{"compound": "chalcopyrite GeP2Zn", "space_group": "I-42d", "system": "Al_Ge, 1 in 8", "method": "LDA", "a [angstrom]": 5.367, "c-axis length [angstrom]": 10.71, "mean distance between the dopant and its 4 nearest neighbours [angstrom]": 2.337, "lattice volume change on a per-atom basis [%]": 0.069}
{"compound": "Al6Cu", "space_group": "C2/m", "method": "PBEsol", "a [angstrom]": 11.98, "b-axis lattice constant [angstrom]": 2.776, "c-axis length [angstrom]": 6.921}
{"compound": "Ge2NiPt", "space_group": "Pmn2_1", "method": "r²SCAN", "a [angstrom]": 3.619, "b-axis lattice constant [angstrom]": 5.512, "c-axis length [angstrom]": 6.010, "density ρ [g/cm3]": 11.05, "mean distance to the closest neighbouring atom [angstrom]": 2.424, "shortest interatomic distance d_min [angstrom]": 2.410}
{"compound": "Sr2NbPbO6", "space_group": "P4/mmm", "method": "PBEsol", "a [angstrom]": 4.163, "c-axis length [angstrom]": 8.410, "density ρ [g/cm3]": 6.509, "mean distance to the closest neighbouring atom [angstrom]": 2.206, "average distance from Pb to its 6 nearest neighbors [angstrom]": 2.150}
{"compound": "CdO8W2Zn", "space_group": "P2", "method": "PBEsol", "a [angstrom]": 4.838, "b-axis lattice constant [angstrom]": 5.842, "c-axis length [angstrom]": 5.004}
{"compound": "LiAlPI", "space_group": "R3m", "method": "LDA", "a [angstrom]": 4.192, "c-axis length [angstrom]": 19.44, "density ρ [g/cm3]": 3.230, "mean distance to the closest neighbouring atom [angstrom]": 2.392, "shortest interatomic distance d_min [angstrom]": 2.139}
{"compound": "Hf2SSe3", "space_group": "P-3m1", "system": "Bi substituting for S, 1 in 6", "method": "r²SCAN+D3(BJ)", "a [angstrom]": 7.418, "c-axis length [angstrom]": 6.253, "mean distance between the dopant and its 3 nearest neighbours [angstrom]": 3.007, "lattice volume change on a per-atom basis [%]": 1.672}
{"compound": "In3PSb2", "space_group": "P3m1", "system": "S_Sb (site 1 of 2), 1 in 8", "method": "r²SCAN", "a [angstrom]": 4.469, "c-axis length [angstrom]": 10.94, "mean distance between the dopant and its 4 nearest neighbours [angstrom]": 2.689, "lattice volume change on a per-atom basis [%]": -1.312}
{"compound": "AuCuSn2", "space_group": "P3m1", "system": "Bi_Sn (site 2 of 6), 16.7% Bi", "method": "PBEsol", "a [angstrom]": 4.275, "c-axis length [angstrom]": 15.80, "mean distance between the dopant and its 6 nearest neighbours [angstrom]": 2.828, "lattice volume change on a per-atom basis [%]": 2.418}
{"compound": "In", "space_group": "Fm-3m", "experimental value": "In (face-centred tetragonal, I4/mmm): density = 7.29 g/cm³ (293 K, X-ray diffraction)", "method": "r²SCAN", "a [angstrom]": 4.723, "density ρ [g/cm3]": 7.237, "mean distance to the closest neighbouring atom [angstrom]": 3.340, "average distance from In to its 12 nearest neighbors [angstrom]": 3.340}
{"compound": "Co2Mn", "space_group": "P-3m1", "method": "LDA", "a [angstrom]": 2.398, "c-axis length [angstrom]": 5.890, "density ρ [g/cm3]": 9.786, "mean distance to the closest neighbouring atom [angstrom]": 2.381, "shortest interatomic distance d_min [angstrom]": 2.381}
{"compound": "Ni4Al3In", "space_group": "Im-3m", "system": "Ga substituting for In, 1 in 4", "method": "r²SCAN", "a [angstrom]": 5.838, "mean distance between the dopant and its 8 nearest neighbours [angstrom]": 2.449, "lattice volume change on a per-atom basis [%]": -1.803}
{"compound": "Ag2CaGeO4", "space_group": "I-42m", "method": "PBEsol", "a [angstrom]": 4.945, "c-axis length [angstrom]": 9.836}
{"compound": "HfOs", "space_group": "R-3m", "system": "under +2% of biaxial strain in the (111) plane", "method": "PBE", "a [angstrom]": 4.695, "c-axis length [angstrom]": 5.553}
{"compound": "α-Si2Sr", "system": "Sb_Si, 1 in 16", "method": "PBEsol", "a [angstrom]": 6.558, "mean distance between the dopant and its 3 nearest neighbours [angstrom]": 2.661, "lattice volume change on a per-atom basis [%]": 3.203}
{"compound": "spinel CdIn2O4", "experimental value": "a = 9.165 Å (spinel)", "method": "r²SCAN", "a [angstrom]": 9.225}
{"compound": "O4TiV", "space_group": "Cmmm", "system": "Nb_V, 1 in 4", "method": "PBEsol", "a [angstrom]": 6.487, "b-axis lattice constant [angstrom]": 6.540, "c-axis length [angstrom]": 2.917, "mean distance between the dopant and its 6 nearest neighbours [angstrom]": 1.977, "lattice volume change on a per-atom basis [%]": 2.739}
{"compound": "Ca2CuO2Br2", "space_group": "I4/mmm", "experimental value": "a = 3.875, c = 17.264 Å (K2NiF4 type, X-ray diffraction)", "method": "PBE+D3(BJ)", "a [angstrom]": 3.861, "density ρ [g/cm3]": 4.445, "mean distance to the closest neighbouring atom [angstrom]": 2.378}
{"compound": "stishovite (SiO2)", "space_group": "P42/mnm", "system": "N substituting for O, 6.25% N", "method": "LDA", "a [angstrom]": 4.173, "c-axis length [angstrom]": 2.682, "mean distance between the dopant and its 3 nearest neighbours [angstrom]": 1.790, "lattice volume change on a per-atom basis [%]": 0.858}
{"compound": "AsNbPTa", "space_group": "Pc", "system": "O_As, 12.5% O", "method": "r²SCAN", "a [angstrom]": 4.767, "b-axis lattice constant [angstrom]": 4.757, "c-axis length [angstrom]": 6.226, "mean distance between the dopant and its 6 nearest neighbours [angstrom]": 2.477, "lattice volume change on a per-atom basis [%]": -2.059}
{"compound": "MoPt", "system": "(100) film, about 9 Å thick ({0001} on the underlying hexagonal axes)", "method": "PBE", "a [angstrom]": 2.749, "b-axis lattice constant [angstrom]": 4.968, "mean distance to the closest neighbouring atom [angstrom]": 2.672, "height difference Δz between the highest and lowest atoms [angstrom]": 6.741}
{"compound": "Ge3N4", "space_group": "P31c", "experimental value": "a = 8.202, c = 5.941 Å (α)", "method": "PBE", "a [angstrom]": 8.295, "c-axis length [angstrom]": 5.999}
{"compound": "YF3", "space_group": "Pm-3m", "system": "Sn substituting for Y, 1 in 8", "method": "PBE", "a [angstrom]": 4.372, "mean distance between the dopant and its 6 nearest neighbours [angstrom]": 2.176, "lattice volume change on a per-atom basis [%]": -0.265}
{"compound": "WMoAl10", "space_group": "P312", "system": "Sn substituting for Al (site 5 of 5), 1 in 30", "method": "PBEsol", "a [angstrom]": 4.907, "c-axis length [angstrom]": 8.850, "mean distance between the dopant and its 12 nearest neighbours [angstrom]": 2.843, "lattice volume change on a per-atom basis [%]": 1.414}